## rhombohedral perovskite LaAlO3, N–N defect pair (N_O–N_O)
hybrid DFT (HSE06) results
transition level above valence band (+1/0): 2.48 eV
transition level below conduction band (+1/0): 2.99 eV
transition level above valence band (0/-2): 2.58 eV
transition level below conduction band (0/-2): 2.88 eV

## pyrite-type PtP2, P-site vacancy
hybrid DFT (HSE06) results
transition level above valence band (-2/-3): 1.34 eV
transition level below conduction band (-2/-3): 0.34 eV

## CaCu2O4 (I41/a), Cu self-interstitial
r2SCAN with HSE06 band edges results
transition level above valence band (+3/+2): 0.06 eV

## MgSeO4 (Pnma), O-site vacancy, Wyck. 4c, x/a = 0.12, y/b = 0.25, z/c = 0.79
r2SCAN with HSE06 band edges results
remark: further charges may be stable
transition level above valence band (+2/+1): 0.76 eV
transition level below conduction band (+2/+1): 4.87 eV
transition level above valence band (+1/0): 1.58 eV
transition level below conduction band (+1/0): 4.04 eV

## Ag3NbSe2S2 (Cmm2), Ag on Nb's site
hybrid DFT (HSE06) results
remark: further charges may be stable
transition level above valence band (+1/0): 0.12 eV

## As2TeSe2 (C2/m), Ge on As's site, site 4i at 0.3 0 0.86
DD-RSH-CAM results
transition level above valence band (+1/0): 0.32 eV
transition level below conduction band (+1/0): 0.59 eV
transition level above valence band (0/-1): 0.38 eV

## CuAu-I-type GaSb0.5As0.5, Sb-on-Ga antisite
DD-RSH-CAM results
remark: further charges may be stable
transition level above valence band (+2/+1): 0.29 eV
transition level below conduction band (+2/+1): 0.40 eV
transition level above valence band (+1/0): 0.48 eV
transition level below conduction band (+1/0): 0.21 eV

## BaGaSnH (P3m1), H self-interstitial
hybrid DFT (HSE06) results
remark: further charges may be stable
transition level above valence band (+1/-1): 0.72 eV
transition level below conduction band (+1/-1): 0.10 eV

## HfO2 (Pca21), Co interstitial
r2SCAN with HSE06 band edges results
transition level above valence band (0/-1): 4.92 eV
transition level below conduction band (0/-1): 1.17 eV

## TlAlGeS3 (P21/m), S vacancy, site 2e at 0.64 0.25 0.4
DD-RSH-CAM results
remark: further charges may be stable
transition level above valence band (+2/+1): 0.44 eV
transition level below conduction band (+2/+1): 0.77 eV
transition level above valence band (+1/0): 0.56 eV
transition level below conduction band (+1/0): 0.65 eV

## Cs2HfF6 (P-3m1), Nb on Hf's site
r2SCAN with HSE06 band edges results
transition level above valence band (+1/0): 5.81 eV
transition level below conduction band (+1/0): 3.77 eV
transition level above valence band (0/-1): 7.78 eV
transition level below conduction band (0/-1): 1.80 eV
transition level above valence band (-1/-2): 9.21 eV
transition level below conduction band (-1/-2): 0.36 eV

## AgIn2SbTe2 (Cmc21), vanadium incorporated on the In sublattice
DD-RSH-CAM results
transition level above valence band (0/-1): 0.19 eV
transition level below conduction band (0/-1): 0.36 eV

## diamond-cubic Ge, Ru substitutional
hybrid DFT (HSE06) results
remark: further charges may be stable
transition level above valence band (0/-1): 0.57 eV
transition level below conduction band (0/-1): 0.20 eV

## ordered ZrSe0.5S1.5 (C2/m), Ni incorporated on the Zr sublattice, Wyckoff position 4i (0.25, 0, 0.12)
hybrid DFT (HSE06) results
remark: further charges may be stable
transition level above valence band (0/-1): 0.33 eV
transition level below conduction band (0/-1): 1.01 eV
transition level above valence band (-1/-2): 0.71 eV
transition level below conduction band (-1/-2): 0.63 eV

## Ti33.33O66.67 glass (at.%), Co incorporated on the Ti site, site-to-site average
hybrid DFT (HSE06) results
remark: this method failed its lab check; a learned potential made the glass; the carrier often lies away from the defect
transition level above valence band (-2/-3): 3.64 eV
transition level below conduction band (-2/-3): 0.60 eV

## half-Heusler TmPtSb, H interstitial
hybrid DFT (HSE06) results
remark: further charges may be stable; 4f levels left out
transition level above valence band (+1/-1): 0.07 eV
transition level below conduction band (+1/-1): 0.55 eV

## α-PbO2-type MgF2, Cl incorporated on the F sublattice
r2SCAN with HSE06 band edges results
transition level above valence band (+2/+1): 0.66 eV

## calcite-type ScBO3, B self-interstitial
hybrid DFT (HSE06) results
remark: further charges may be stable
transition level above valence band (+3/+1): 3.75 eV
transition level above valence band (+1/-1): 5.31 eV
transition level below conduction band (+1/-1): 0.98 eV

## α-ZnSO4, C incorporated on the O sublattice, Wyckoff 8d, x = 0.12, y = 0.07, z = 0.33
r2SCAN with HSE06 band edges results
remark: By its imaginary polar vibration the perfect crystal would distort at 0 K, and these numbers are for the undistorted form
transition level above valence band (0/-2): 3.89 eV
transition level below conduction band (0/-2): 2.34 eV

## pyrochlore In2Ge2O7, Ge-site vacancy
r2SCAN with HSE06 band edges results
transition level above valence band (+4/+3): 0.85 eV
transition level below conduction band (+4/+3): 2.23 eV

## Hf3O3N2 (Cmcm), O-site vacancy, on the 8f position with (x, y, z) = (0, 0.04, 0.12)
r2SCAN with HSE06 band edges results
remark: further charges may be stable
transition level above valence band (+2/+1): 2.11 eV
transition level below conduction band (+2/+1): 2.47 eV
transition level above valence band (+1/0): 2.73 eV
transition level below conduction band (+1/0): 1.85 eV
transition level below conduction band (0/-1): 0.43 eV

## Rb2Li14Pb3O14 (Immm), Cr incorporated on the Li sublattice, Wyckoff position 8l (0, 0.35, 0.27)
r2SCAN with HSE06 band edges results
remark: further charges may be stable
transition level above valence band (0/-2): 3.23 eV
transition level below conduction band (0/-2): 0.19 eV

## BaCuScTe2Se (Cmcm), H interstitial
hybrid DFT (HSE06) results
transition level above valence band (+1/-1): 0.66 eV
transition level below conduction band (+1/-1): 0.36 eV

## Nb2SiTe4 (P21/c), Sb incorporated on the Te sublattice, Wyckoff 4e, x = 0.44, y = 0.02, z = 0.62
hybrid DFT (HSE06) results
transition level above valence band (0/-1): 0.04 eV
transition level below conduction band (0/-1): 0.33 eV